monoclinic AlMgGeN$_{3}$ (Cc)
functional: r²SCAN
E$_{f}$: -1.0 eV atom⁻¹

monoclinic Ti$_{2}$Si$_{2}$PSe (P2$_{1}$/m)
functional: r²SCAN
E$_{f}$: -0.8 eV atom⁻¹

hexagonal Nb$_{3}$SrO$_{6}$ (P6$_{3}$22)
functional: r²SCAN
E$_{f}$: -2.9 eV atom⁻¹

ZnBeGe2N4 (Pmn21)
functional: HSE
E$_{f}$: -0.4 eV atom⁻¹

M-NbYO$_{4}$
functional: GGA-PBEsol
E$_{f}$: -3.2 eV atom⁻¹

Cu2MgGeSe4 (I-42m)
functional: r2SCAN+rVV10
E$_{f}$: -0.6 eV atom⁻¹

monoclinic SnCa$_{4}$As$_{4}$ (P2$_{1}$)
functional: r2SCAN+rVV10
E$_{f}$: -1.1 eV atom⁻¹

monoclinic Ti$_{3}$K$_{4}$Cl$_{10}$ (P2$_{1}$/c)
functional: r2SCAN+U
E$_{f}$: -2.0 eV atom⁻¹

trigonal Cs$_{3}$KTe$_{2}$O$_{6}$ (P321)
functional: r2SCAN+rVV10
E$_{f}$: -1.7 eV atom⁻¹

monoclinic Ba$_{3}$O$_{8}$ (P2$_{1}$/m)
functional: r²SCAN
E$_{f}$: -1.7 eV atom⁻¹

Sn2TeS (P21/m)
functional: r2SCAN+rVV10
E$_{f}$: -0.4 eV atom⁻¹

Chevrel-phase MgMo3Se4 (P-1)
functional: r2SCANh
E$_{f}$: -0.8 eV atom⁻¹

orthorhombic ZnCdPBr (Pna2$_{1}$)
functional: r²SCAN
E$_{f}$: -0.5 eV atom⁻¹

tetragonal BeZn$_{2}$MgO$_{4}$ (I$\bar{4}$2m)
functional: r²SCAN
E$_{f}$: -2.2 eV atom⁻¹

α-VAg$_{3}$O$_{4}$
functional: HSEsol
E$_{f}$: -1.2 eV atom⁻¹

tetragonal GaFeN$_{2}$ (I$\bar{4}$2d)
functional: r²SCAN
E$_{f}$: -0.3 eV atom⁻¹

tetragonal GaPt$_{8}$Ti$_{8}$Ge$_{4}$Si$_{3}$ (I$\bar{4}$m2)
functional: r²SCAN
E$_{f}$: -1.0 eV atom⁻¹

monoclinic Ga$_{16}$PtNi$_{7}$S$_{32}$ (C2/m)
functional: r2SCAN+rVV10
E$_{f}$: -0.7 eV atom⁻¹

rhombohedral Sr$_{3}$GeO (R$\bar{3}$)
functional: r2SCAN+rVV10
E$_{f}$: -1.3 eV atom⁻¹

monoclinic InLaSrS$_{4}$ (P2$_{1}$)
functional: r2SCAN+rVV10
E$_{f}$: -1.8 eV atom⁻¹

monoclinic GaSr$_{3}$NaSbAsTe$_{2}$ (P2$_{1}$/c)
functional: r2SCAN+rVV10
E$_{f}$: -1.3 eV atom⁻¹

Dy3ScS6 (Ia-3)
functional: r²SCAN
E$_{f}$: -2.3 eV atom⁻¹

YMgAlGeO6 (Ibca)
functional: r²SCAN
E$_{f}$: -3.0 eV atom⁻¹

ZnBeS2 (I-42d)
functional: r²SCAN
E$_{f}$: -1.1 eV atom⁻¹

orthorhombic NiY$_{2}$B$_{10}$ (Pbam)
functional: r²SCAN
E$_{f}$: -0.6 eV atom⁻¹

tetragonal AgYTe$_{2}$ (P$\bar{4}$2$_{1}$m)
functional: r2SCAN+rVV10
E$_{f}$: -1.1 eV atom⁻¹

rhombohedral VGaI$_{3}$ (R3c)
functional: r2SCAN+rVV10
E$_{f}$: -0.5 eV atom⁻¹

tetragonal MoGeSi (P4/nmm)
functional: rev-vdW-DF2
E$_{f}$: -0.3 eV atom⁻¹

monoclinic Ti$_{3}$Ca$_{2}$O$_{8}$ (C2/m)
functional: r²SCAN
E$_{f}$: -3.4 eV atom⁻¹

orthorhombic V$_{4}$CdMg$_{3}$F$_{16}$ (Imm2)
functional: r2SCAN+U
E$_{f}$: -3.2 eV atom⁻¹

tetragonal AlNaSi$_{2}$C$_{3}$ (P4$_{2}$/mmc)
functional: r²SCAN
E$_{f}$: 0.0 eV atom⁻¹

CaTa2O4 (Pmm2)
functional: r²SCAN
E$_{f}$: -2.8 eV atom⁻¹